Computed values

## MnFe4Pt3Pd4 (#47)
MACE-MPA-0 (machine-learned potential) results
remark: not the ground state
incompressibility: 179 GPa

## Tl2MnF5 (#123)
GGA-PBEsol results
E_f: -2.09 eV per atom

## PtCu (#5), biaxially strained by -1.2% in the (100) plane
GGA-PBEsol results
remark: doubtful: the k-mesh, or the interpolation on it, may be too coarse
D(E) averaged from about 0.2 eV below to about 0.2 eV above EF: 0.673 states/eV per atom

## LaLuAl2O6 (#123), at 3 gigapascals
PET-OMAD-S (machine-learned potential) results
average volume per atom: 10.2 Å^3/atom

## RhPS (#31)
GGA-PBEsol results
vt (polycrystal): 3.994 km/s
Debye temperature ΘD from the average sound velocity: 534.5 K

## Nb5Ru (P4/mmm), +2% biaxial strain in the (001) plane
r²SCAN results
lattice parameter a: 3.304 Å
unit-cell edge length c: 9.648 Å
crystallographic density Dx: 8.918 g/cm³
⟨dNN⟩: 2.826 Å
d_min(Ru–first shell): 2.802 Å
maximum first-shell Ru–neighbour separation r_max: 2.802 Å

## beta-SnSe
HSEsol results
remark: doubtful: the k-points may have missed a band edge, or a crossing of bands
theoretical minimum direct band gap: 0.982 eV
experiment: SnSe (orthorhombic, Pnma): smallest direct gap 1.2 eV (300 K)

## 1T'-TaTe2, biaxially strained by -3% in the (100) plane
r²SCAN+D3(BJ) results
maximum first-shell Ta–neighbour separation r_max: 2.901 Å
lattice strain Δd/d0 of the (100) planes: 2.980 %